Computed values

At the RPBE//rev-vdW-DF2 level, the reaction 5 Ti(N(CH3)2)2Cl2(g) + 13 SiH3CH3(g) → Ti5Si3(s) + 10 CH3NCH2(g) + 10 SiH3Cl(g) + 3 H2(g) + 13 CH4(g) (remark: this method missed its lab check, putting depositions too far uphill) shows a ΔE_el for the reaction of 10.92 eV, a thermodynamic driving force as ΔG of reaction at 200 °C, each gas at 1 bar of -0.91 eV, a thermodynamic driving force as ΔG of reaction at 300 °C, each gas at 1 bar of -3.13 eV and a thermodynamic driving force as ΔG of reaction at 400 °C, each gas at 1 bar of -5.34 eV.

According to harmonic transition-state theory on optB88-vdW//rev-vdW-DF2, SiH2Cl2* scission to SiH2Cl* + Cl* on Si-terminated CoSi2 (111) precovered by 3.4 C5H4Et (EtCp) nm⁻² (periodic surface cell of 1.49 square nanometres) (remark: the same calculation in rev-vdW-DF2 missed its lab check on clean surfaces' barriers; the layer has a lower arrangement that the search missed; only an estimate, as no saddle converged) has a log10 k_f(200 °C) in s⁻¹ of -10.0, a log10 k_f(300 °C) in s⁻¹ of -6.0, a log10 k_f(400 °C) in s⁻¹ of -3.2 and a base-10 logarithm of the reaction probability per incident gas molecule at 300 °C, if not blocked by the layer of -17.6.